Simulation summary

According to DFT (r2SCAN), CsRbIrF6 in #149 has a quadrupole coupling size (Rb) of 20.6 MHz, a highest NQR line (Rb) of 10.3 MHz, a field gradient Vzz (F) of 16.6 ×10²¹ V/m² and a field gradient's asymmetry (F) of 0.22.